Calculated properties

Pb4SrSe4S [Immm]
functional: PBEsol
ΔE_mix vs. Immm SrPb4Se5 and Immm SrPb4S5: 1.323 meV/atom